Calculated properties

## DyHS (P-6m2)
hybrid DFT (HSE06) results
remark: 4f levels left out
calculated direct band gap: 3.03 eV

## BeAl2GeAs4 (#121)
hybrid DFT (HSE06) results
calculated direct band gap: 1.86 eV
calculated energy gap including spin-orbit interaction: 1.37 eV

## Ge2WO6 (#9)
r2SCANh results
calculated direct band gap: 1.44 eV
calculated energy gap including spin-orbit interaction: 1.43 eV
calculated density: 6.43 g cm⁻³
energy relative to competing phases: 118 meV per atom

## distrontium cerate (Sr2CeO4) (#62)
hybrid DFT (HSE06) results
calculated direct band gap: 3.48 eV

## Cs3Ag2GaS4 (P21/c)
hybrid DFT (HSE06) results
calculated direct band gap: 3.09 eV

## Cs3Cu5O4 (P21)
r2SCAN+U results
calculated direct band gap: 2.27 eV
calculated energy gap including spin-orbit interaction: 2.26 eV

## ordered GeAs1.5P0.5 (#8)
hybrid DFT (HSE06) results
calculated direct band gap: 1.93 eV
calculated density: 4.33 g cm⁻³
energy relative to competing phases: 33 meV per atom

## lithium silver gold sulfide (Li2AgAuS2) (#12)
r2SCANh results
calculated direct band gap: 2.56 eV
calculated energy gap including spin-orbit interaction: 2.22 eV
calculated density: 5.44 g cm⁻³
energy relative to competing phases: 71 meV per atom